First-principles data

Crystal, Symmetry, System, Method, Remark, Result, experimental value
tetragonal In3P2Sb, I-4m2, -, r2SCAN+D3(BJ), -, hole effective mass (harmonic mean over directions) 0.077 m0, -
cubic Ni4PdMn, F-43m, -, HSE06, "doubtful: the run may have ended in a false, metastable or unconverged electronic or spin state; without LO-TO splitting", ω_max(Γ) 375 1/cm, -
orthorhombic MoZrSi, Fmmm, -, PET-OMAD-S (machine-learned potential), -, E_form -0.58 eV atom⁻¹, -
tetragonal HgS, P42/mnm, -, vdW-DF3-opt2, -, E_form -0.15 eV atom⁻¹, "HgS (α (cinnabar), P3121): formation enthalpy = -58.2 kJ/mol (298 K)"
rhombohedral ordered Cd0.5Zn0.5In2O4, R3m, under biaxial strain of +0.8% in the (0001) plane, AM05, -, theoretical energy band gap 0.47 eV, -
trigonal ordered Si0.5Ge0.25Sn0.25, P3m1, -, PBEsol, -, unit cell dimension a 4.044 Å; c 6.745 Å; ρ 4.302 g/cc; average nearest-neighbor distance ⟨dNN⟩ 2.450 Å; min. Ge–1NN distance 2.401 Å; longest Ge–neighbour distance in the first coordination sphere 2.561 Å, -
L12 Ir3Ti, Pm-3m, under biaxial strain of +2% in the (111) plane, HSE06, -, density of states within about 0.2 eV of the Fermi energy 0.511 states/eV per atom; avg. Fermi velocity vF 5.521 10⁵ m/s; E_strain 25.95 meV atom⁻¹; avg. in-plane stress (+ = tension) 13.99 GPa, -
rhombohedral Ga2Cd2O5, R3m, -, MACE-MPA-0+D3(BJ) (machine-learned potential), without LO-TO splitting, ω_max(Γ) 564 1/cm, -
Si4GeC3, P-43m, -, LDA, -, density of states within about 0.4 eV of the Fermi energy 0.165 states/eV per atom; ΔH_mix relative to SiC (F-43m) and SiGe (F-43m) 397.1 meV atom⁻¹, -
trigonal ordered Ba2BO3Br0.5Cl0.5, P3m1, -, PBEsol, -, theoretical energy band gap 3.57 eV, -
trigonal V2WSiC4, P3m1, -, PET-OMAD-S (machine-learned potential), -, "C44 48.79 GPa; ν (Hill average) 0.364; speed of sound (longitudinal, polycrystalline) 6.803 km/s; transverse sound velocity vt of the polycrystalline aggregate 3.143 km/s; θD^el 469.4 K", -
trigonal ordered In0.75Al0.25As0.5Sb0.5, P3m1, "under uniaxial strain of +2% in the [0001] direction, other dimensions fixed", LDA, -, theoretical energy band gap 0.00 eV, -